LDA (VWN) predicts that BrF2Rb [R-3m] (-2.25% (0001) biaxial strain, out-of-plane dimension fixed) has a computed VBM–CBM gap of 2.70 eV.
HSE06 gives VMo2SiC4 [P3m1] a computed VBM–CBM gap of 0.00 eV.
vdW-DF-cx predicts that TiNbSe [P4/nmm] has a computed VBM–CBM gap of 0.00 eV.
DD-r2SCANH+SOC predicts that AlInO3 [Cmc21] has a computed VBM–CBM gap of 5.64 eV.
HSE06 gives MgO3V [Cmcm] a computed VBM–CBM gap of 4.04 eV.
optB88-vdW gives CsF4O2OsRb [Cm] (+3% equibiaxial strain in (001)) a computed VBM–CBM gap of 1.32 eV.
MVS gives PbCdSnTe3 [Imm2] a computed VBM–CBM gap of 0.00 eV.
GW (G₀W₀@PBE) gives Ca3NSb [Pm-3m] (under 1.5 GPa pressure) a computed VBM–CBM gap of 0.93 eV.
MVS predicts that Au2CuNiSn2 [Immm] has a computed VBM–CBM gap of 0.00 eV.
HSE06 gives PPtSr [P63/mmc] a computed VBM–CBM gap of 0.00 eV.
PBEsol+DMFT gives theta-MnN [I4/mmm] (-1.5% uniaxial strain along [110]) a computed VBM–CBM gap of 0.00 eV.
HSE06 gives HgRhZr2 [P4/mmm] (remark: doubtful: it relaxed to a cell whose proportions differ from the given one's by over 8%) a computed VBM–CBM gap of 0.00 eV.
AM05 predicts that Si2Ge3 [Imma] has a computed VBM–CBM gap of 0.41 eV. Experiment gives Si0.4Ge0.6 (alloy, amorphous) an optical gap of 1.53 eV (film, hydrogenated (about 10 at.% H), E04 gap (absorption 10^4 cm-1), photothermal deflection spectroscopy).
evGW0@r2SCAN predicts that ordered Si0.5Ge0.5 [Imm2] (-0.8% equibiaxial strain in (001)) has a computed VBM–CBM gap of 0.49 eV. As measured, Si0.5Ge0.5 (alloy, amorphous) has an optical gap of 1.43 eV (film, hydrogenated a-Si,Ge:H, about 50 at.% Ge, magnetron sputtered, Tauc plot).
HSE06 gives V5Pt [Cmmm] (on the lattice of V5Ni) a computed VBM–CBM gap of 0.00 eV.
r²SCAN gives GaAlNAs [R3m] (+3.6% shear strain between [0001] and [11-20]) a computed VBM–CBM gap of 0.00 eV.
HSEsol gives CdP2Si [I-42d] a computed VBM–CBM gap of 1.91 eV. As measured, it has a band gap of 2.2 eV.
HISS gives MnPdPt2O6 [Cmmm] (remark: not the ground state; doubtful) a computed VBM–CBM gap of 2.67 eV.
HISS gives C2GaInMn6 [Fm-3m] (uniaxial [001] strain of +1%) a computed VBM–CBM gap of 0.00 eV.
HSE06 gives BeHPSr [P3m1] (in the unit cell of CaBePH) a computed VBM–CBM gap of 1.95 eV.
DD-r2SCANH predicts that BeSe2Zn [I-42d] has a computed VBM–CBM gap of 3.98 eV.
HSE06 predicts that As2AuK4Rb [R-3m] (in the unit cell of RbK4AuSb2) has a computed VBM–CBM gap of 0.79 eV.
HSE06 gives Br4Cl2Na2Te [I4/m] (remark: doubtful: it relaxed to a cell whose proportions differ from the given one's by over 8%) a computed VBM–CBM gap of 3.14 eV.
BEEF-vdW gives IrMoNbTi [F-43m] a computed VBM–CBM gap of 0.00 eV.
HSE06 predicts that Br4CsFr3I4 [Amm2] has a computed VBM–CBM gap of 2.49 eV.
HISS+SOC gives In2PSb [R3m] a computed VBM–CBM gap of 0.00 eV.
r2SCAN+D3(BJ)-ATM gives HgZn2SSe2 [Cm] a computed VBM–CBM gap of 0.93 eV.
WC gives Sc2O2Se [P-3m1] a computed VBM–CBM gap of 1.01 eV.
HSE06 predicts that GaAlPBi [P-4m2] (on the lattice of GaAlPSb) has a computed VBM–CBM gap of 0.50 eV.
HSE06 predicts that AuBa2Bi [Fm-3m] has a computed VBM–CBM gap of 0.78 eV.
optB88-vdW predicts that Cu3InMg2 [Cmmm] has a computed VBM–CBM gap of 0.00 eV.
HSE12 gives RhNiZn2 [Fm-3m] a computed VBM–CBM gap of 0.00 eV.